Calculated properties

Calculations on the N$_\text{Ge}$–C$_\text{Ge}$ pair in germanium (at the measured lattice, charge 0, C3v symmetry, local vibrational mode: the 2nd highest of 3, 2-fold degenerate) with DFT-r2SCAN (remark: the cell may be too small) yield a mode kinetic energy fraction on the defect N of 0.92, a kinetic energy fraction of the mode localized on the larger contributor of the 2 Ge neighbors at 1.95 Å from the defect N of 0.03, a fraction of the mode's kinetic energy on a Ge atom 1.95 Å from the defect's N atom (smaller fraction of 2 such atoms) of 0.03 and a fraction of the mode's kinetic energy on a Ge atom 1.96 Å from the defect's N atom of 0.03.
With DFT-r2SCAN, we obtain for P$_\text{In}$ in indium phosphide (charge 0, C3v symmetry, local vibrational mode: the 4th highest of 6, mostly of atoms other than the defect's P, 2-fold degenerate, in a phonon gap) a fraction of the mode's kinetic energy on one P atom 2.26 Å from the defect P (largest among 3 such atoms) of 0.30, a proportion of the mode's vibrational kinetic energy localised on one P neighbour 2.26 Å from the P of the defect (2nd highest of 3 such neighbours) of 0.28, a KE_atom/KE_mode for P at 2.26 Å from the defect P (rank 3 of 3 such atoms, largest share first) of 0.17 and a mode kinetic energy fraction on the defect P of 0.05.